Computed values

Formula & Symmetry & System & Theory & Theoretical maximum gap around the Fermi energy [eV] & Theoretical gap between the highest occupied and lowest unoccupied levels [eV] \\
\hline
Ga2NP & P-4m2 & As substituting for N, 1 in 8 & DFT (LDA) & 0.515 & 0.515 \\